crystal; case; theory; remark; energy barrier [eV]; barrier for the reverse step, starting from the adsorbed products [eV]; overall activation barrier including product desorption (maximum energy increase from any state to a subsequent one) [eV]
Ti(0001) with 5.1×10¹⁴ Cl/cm² on its terrace; etch step *TiCl3 + *Cl → TiCl4(g) (the Ti is an adatom, and takes Cl from the terrace), 1.19 nm^2 surface supercell; r2SCAN+rVV10; "not checked against measurements; r2SCAN+rVV10's magnetism here may be an artefact"; 0.43; 0.14; 5.52